First-principles data

With r²SCAN+U, we obtain for a (0001)-oriented surface of Fe$_2$MgO$_6$Pt (space group R3) (remark: may be polar) an E$_{surf}$ of 1.28 J/m2. With r²SCAN, we obtain for a (010)-oriented surface of O$_9$Pb$_2$Re$_2$ (space group C2/c) an E$_{surf}$ of 0.08 J/m2. Calculations on a (010)-oriented surface of Cs$_2$GeMgTe$_4$ (space group C2) with r²SCAN+rVV10 yield an E$_{surf}$ of 0.16 J/m2. Calculations on a (11$\bar{2}$6)-oriented surface of Br$_6$GeNa$_2$Sn (space group R3) with r²SCAN+rVV10 yield an E$_{surf}$ of 0.20 J/m2. Calculations on the (111) surface of HfOS (space group P213) with r²SCAN yield an E$_{surf}$ of 0.90 J/m2. Calculations on a (111)-oriented surface of thionyl difluoride (space group Cm) with r²SCAN+rVV10 (remark: perhaps lowered by a distortion) yield an E$_{surf}$ of 0.17 J/m2. Calculations on a (11$\bar{2}$0)-oriented surface of MnZn$_3$ (space group P6$_3$/mmc) with r²SCAN yield an E$_{surf}$ of 1.20 J/m2. With r²SCAN, we obtain for a (201)-oriented surface of tricobalt phosphide (space group Pnma) an E$_{surf}$ of 1.71 J/m2.